tetragonal ordered Sc0.6Ga0.4N (space group I4/mmm, #139) / PBE / polycrystalline shear modulus in the Voigt-Reuss-Hill approximation: 132.7 GPa / E_Hill: 324.6 GPa / single-crystal elastic constant C11: 374.9 GPa / single-crystal elastic constant C12: 49.64 GPa / single-crystal elastic constant C13: 141.4 GPa
orthorhombic As2Mn2PtRu (space group Pmn2_1, #31) / MACE-MPA-0 (machine-learned potential) / polycrystalline shear modulus in the Voigt-Reuss-Hill approximation: 33.35 GPa / E_Hill: 92.11 GPa
trigonal AgCuSn2 (space group P3m1, #156) / MACE-MPA-0 (machine-learned potential) / polycrystalline shear modulus in the Voigt-Reuss-Hill approximation: 14.35 GPa / E_Hill: 39.71 GPa / single-crystal elastic constant C11: 71.68 GPa / single-crystal elastic constant C12: 58.24 GPa / single-crystal elastic constant C13: 40.07 GPa / single-crystal elastic constant C33: 92.79 GPa
cubic perovskite lead metastannate / PET-OMAD-S (machine-learned potential) / polycrystalline shear modulus in the Voigt-Reuss-Hill approximation: 80.78 GPa / E_Hill: 206.7 GPa / single-crystal elastic constant C11: 282.9 GPa / single-crystal elastic constant C12: 92.46 GPa / single-crystal elastic constant C44: 72.38 GPa / isotropic Poisson ratio (VRH): 0.279
KCoSe2 (space group C2/c) / MACE-MPA-0 (machine-learned potential) (remark: not the ground state) / polycrystalline shear modulus in the Voigt-Reuss-Hill approximation: 7.11 GPa / E_Hill: 18.89 GPa
Ti4Pt3PdSi8 (space group Pm) / PET-OMat-S (machine-learned potential) / polycrystalline shear modulus in the Voigt-Reuss-Hill approximation: 41.67 GPa / E_Hill: 113.0 GPa
cubic CdIn4MgTe8 (space group F-43m, #216) / PET-OMAD-S (machine-learned potential) / polycrystalline shear modulus in the Voigt-Reuss-Hill approximation: 11.74 GPa / E_Hill: 32.25 GPa / single-crystal elastic constant C11: 49.80 GPa / single-crystal elastic constant C12: 38.68 GPa / single-crystal elastic constant C44: 19.26 GPa / isotropic Poisson ratio (VRH): 0.373
hexagonal Na3As (sodium arsenide) (space group P6_3/mmc, #194) / PBEsol / polycrystalline shear modulus in the Voigt-Reuss-Hill approximation: 13.97 GPa / E_Hill: 35.01 GPa / single-crystal elastic constant C11: 46.57 GPa / single-crystal elastic constant C12: 19.32 GPa / single-crystal elastic constant C13: 5.93 GPa / single-crystal elastic constant C33: 56.95 GPa
monoclinic Pd2PtSi4W (space group Pm, #6) / PET-OMat-S (machine-learned potential) / polycrystalline shear modulus in the Voigt-Reuss-Hill approximation: 59.35 GPa / E_Hill: 158.3 GPa / isotropic Poisson ratio (VRH): 0.334 / speed of sound (longitudinal, polycrystalline): 4.962 km s⁻¹ / S-wave velocity of the polycrystalline material: 2.479 km s⁻¹ / elastic Debye temperature θ_D: 334.8 K
tetragonal Al2Ru (space group I4/mmm, #139) / PET-OMat-S (machine-learned potential) / polycrystalline shear modulus in the Voigt-Reuss-Hill approximation: 107.6 GPa / E_Hill: 265.8 GPa / single-crystal elastic constant C11: 277.4 GPa / single-crystal elastic constant C12: 117.2 GPa / single-crystal elastic constant C13: 116.9 GPa / single-crystal elastic constant C33: 250.3 GPa
MgHgSeTe (space group P3m1) / SevenNet-0 (machine-learned potential) / polycrystalline shear modulus in the Voigt-Reuss-Hill approximation: 9.84 GPa / E_Hill: 27.19 GPa / single-crystal elastic constant C11: 47.39 GPa / single-crystal elastic constant C12: 32.28 GPa / single-crystal elastic constant C13: 30.82 GPa / single-crystal elastic constant C33: 65.18 GPa
monoclinic HfO7SiY2 (space group Cm, #8) / MACE-MPA-0 (machine-learned potential) / polycrystalline shear modulus in the Voigt-Reuss-Hill approximation: 36.30 GPa / E_Hill: 97.73 GPa